At the r2SCAN+rVV10 level, the reaction [C5H14NSi]* + Hf(NMe2)4 → NMe2* + [C5H14NSi]Hf(NMe2)3* (Hf(NMe2)4 = tetrakis(dimethylamido)hafnium) at a full inhibitor layer of (dimethylamino)trimethylsilane (bound by SiMe3(NMe2) → SiC5H14N* + ½ H2; 1.8 per nm²) on bare Pt(111) slab (lateral cell area: 1.67 nm²) shows a net Bader charge of the reacting Pt atom at the TS of 0.04 e and a net Bader charge of the reacting Hf atom at the TS of 2.42 e.